{"compound": "vacuum-separated HfO₂ (100) slab containing 5 cation planes and constructed from the non-centrosymmetric orthorhombic structure (space group Pca2_1)", "system": "polar axis c, bare", "method": "r2SCAN+rVV10", "remark": "this method missed its lab check", "expansion (+) or contraction (−) of the 1–2 cation layer spacing relative to bulk (numbering starts at the outermost layer, both faces averaged) [%]": 1.5, "expansion (+) or contraction (−) of the 2–3 cation layer spacing relative to bulk (numbering starts at the outermost layer, both faces averaged) [%]": 1.1}
{"compound": "vacuum-separated ZrO₂ (011) slab containing 8 cation planes and constructed from the non-centrosymmetric orthorhombic structure (space group Pca2_1)", "system": "polar axis c, with 1 HF taken up on each face per 38 Å² cell", "method": "r2SCAN+rVV10", "remark": "not checked against measurements; it may have no barrier to the lower form; only metastable", "bulk-referenced out-of-plane strain between cation planes 1 and 2 (labeled from the face with positive bound polarization charge) [%]": -17.2, "bulk-referenced out-of-plane strain between cation planes 2 and 3 (labeled from the face with positive bound polarization charge) [%]": 10.3, "bulk-referenced out-of-plane strain between cation planes 3 and 4 (labeled from the face with positive bound polarization charge) [%]": -3.3, "bulk-referenced out-of-plane strain between cation planes 4 and 5 (labeled from the face with positive bound polarization charge) [%]": 5.7, "bulk-referenced out-of-plane strain between cation planes 5 and 6 (labeled from the face with positive bound polarization charge) [%]": -5.4, "bulk-referenced out-of-plane strain between cation planes 6 and 7 (labeled from the face with positive bound polarization charge) [%]": 8.0}
{"compound": "vacuum-separated Hf₀.₅Zr₀.₅O₂ (011) slab containing 6 cation layers and constructed from the monoclinic structure (space group P21/c)", "system": "Hf and Zr in alternate planes, bare", "method": "r2SCAN+rVV10", "remark": "this method missed its lab check", "expansion (+) or contraction (−) of the 1–2 cation layer spacing relative to bulk (numbering starts at the outermost layer, both faces averaged) [%]": -18.2, "expansion (+) or contraction (−) of the 2–3 cation layer spacing relative to bulk (numbering starts at the outermost layer, both faces averaged) [%]": 7.0, "expansion (+) or contraction (−) of the 3–4 cation layer spacing relative to bulk (numbering starts at the outermost layer, both faces averaged) [%]": -5.8}